[r2SCAN] Ba-Mg-Pd-Zn compound BaMgPdZn (R3m, no. 160): Mg–Pd nearest-neighbor distance = 2.68 angstrom, Mg–Zn nearest-neighbor distance = 2.74 angstrom, Ba–Pd nearest-neighbor distance = 3.15 angstrom